First-principles data

crystal  system  functional  remark  number of contacts per unit area between film Sc and electrode Mo atoms [per nm²]  shortest distance from a film scandium atom to an electrode molybdenum atom [angstrom]  mean contact distance d(Sc_film–Mo_electrode) [angstrom]
a shorted capacitor of wurtzite Ga0.67Sc0.33N (0001) between Mo-ended MoN(0001) electrodes  8 cation planes thick, ordered alloy with zigzag chains of the rarer cation, NiAs-type MoN strained to fit the film, single domain, at the interface that the polarization points away from  r²SCAN+rVV10  not checked against measurements; an interface reacted  10.6  2.99  3.03